cubic Mg₂Ge, -1% equibiaxial strain in (111) | DFT (PBEsol) | energy relative to the unstrained cell 1.831 meV/atom | mean in-plane stress, positive in tension -1.315 GPa
Hf6Co4Cu5Au (Amm2), at 4 GPa | r2SCAN meta-GGA | volume 15.1 Å³/atom